Within r²SCAN+rVV10, the reaction Si-N + H2S → Si-SH + H-N of one molecule with one Si-N bond in a-Si2N2O (at one 1.72 Å bond picked for a low transition state, with the attacked Si bonded to 1 O and 3 N, and the leaving N to 3 Si at angles of 87° and 122° to the bond, with the molecule beside it, before it reacts) (remark: a learned potential made the glass) is found to have a d(Si–N) between the attacked and leaving atoms of 1.72 Å, a distance of the molecule's sulfur atom from the attacked silicon atom of 3.45 Å, a separation of the migrating hydrogen from the molecule-derived sulfur of 1.34 Å and a d(N_leaving–H_transferred) of 2.15 Å.